Computed values

Task: estimate the r²SCAN+rVV10 result for ScGaAl2N4 (P-42m).
Answer: volume per atom 11.6 Å³ per atom

Task: estimate the SCAN+rVV10 result for PbSiS₂Se₂ (C2).
Answer: volume per atom 27.1 Å³ per atom